Calculated properties

Co₂Ni₃Al₃ (P4/mmm) by DFT-r2SCAN => volume 11.3 Å³ per atom